First-principles data

According to DFT (r2SCAN), Al2RhO5 in Pnnm has a theoretical least direct gap of 0.19 eV. According to G0W0 from r2SCAN, before the exciton, Be15Al4O21 in P31m has a theoretical band gap by G0W0, before the exciton of 10.52 eV. According to DFT (r2SCAN), Li4Cu5O10 in C2/m has a largest atomic moment of 0.30 μB, a magnetisation of 0.00 T and a lead of parallel spins over the best other order of -2 meV per magnetic atom. At the r2SCAN+U+rVV10 level, NiMo2O7 in Pc shows a magnetic moment of 0.00 μB per atom. At the r2SCAN+rVV10 level, Nb9O21(AsO4) in I-4 shows a density of 4.63 g/cm³, an energy above competing phases of 2 meV/atom and a cohesive energy of 6.61 eV/atom. According to r2SCAN+rVV10, LaRuF7 in P2_1/c has a magnetic moment of 0.00 μB per atom. According to r2SCAN+rVV10, Sn2SbO6 in P-6c2 has a density of 6.46 g/cm³, an energy above competing phases of 265 meV/atom, a cohesive energy of 4.54 eV/atom and a states at Fermi level of 0.19 per eV per atom. According to r2SCAN+U, rutile FeF2 in P42/mnm has a bulk modulus of 108 GPa. As measured, it has a bulk modulus of 100 GPa (rutile, single crystal, 298 K, isothermal, K' fixed at 4.65, X-ray diffraction compression). According to DFT (r2SCAN), Sr2ZrSe4 in P2/c has a theoretical band gap of 1.49 eV. At the r2SCAN+rVV10 level, GaReI6 in P-1 shows a largest atomic moment of 0.50 μB, a magnetisation of 0.00 T and a lead of parallel spins over the best other order of -56 meV per magnetic atom. At the r2SCAN+rVV10 level, CSb7 in P2/m shows a magnetic moment of 0.00 μB per atom. At the DFT (r2SCAN) level, B2CO5 in Cmc2_1 shows a density of 3.22 g/cm³, an energy above competing phases of 216 meV/atom and a cohesive energy of 6.16 eV/atom. At the r2SCAN+U level, the (100) face of Mn3PdF8 in P2 shows a surface energy of 0.75 J/m². At the AFQMC on cohesion (against r2SCAN) level, Al3BC3 in P6_3/mmc shows a correction by AFQMC to the cohesive energy of -0.14 eV per atom. At the optB86b-vdW level, SbI3F6 in C2 shows a density of 4.06 g/cm³ and an energy above competing phases of 75 meV/atom. At the DFT (r2SCAN) level, La2ScNiPt2C4 in Pmm2 shows a volume of 16.3 Å³ per atom. According to DFT (PBEsol), Ti2Mn3Si in P6_3/mmc has a bulk modulus of 227 GPa. At the r2SCAN+U level, LiCuMg3Ni3O8 in R-3m shows a formation energy of -1.92 eV per atom. According to DFT (r2SCAN), the (100) surface of Mn2FeGa in P4/mmm has a surface energy of 1.74 J/m². According to r2SCAN+rVV10, RbInO2 in I-42d has a bulk modulus of 51 GPa. At the DFT (r2SCAN) level, Cu3O4 in P2_1/c (remark: the magnetic order is undecided) shows a largest atomic moment of 0.21 μB, a magnetisation of 0.13 T, a size of the spin polarisation at Fermi level of 52 % and a lead of parallel spins over the best other order of 2 meV per magnetic atom. At the DFT (r2SCAN) level, Fe3NS2 in Imm2 shows a largest atomic moment of 3.05 μB, a magnetisation of 0.00 T and a lead of parallel spins over the best other order of -369 meV per magnetic atom. According to HSE06, with r2SCAN's spin-orbit correction, Mg2PdO4 in Imma has a theoretical band gap in the cell of 2.47 eV. According to DFT (r2SCAN), BaS2 in I4/mmm has a formation energy of -1.61 eV per atom.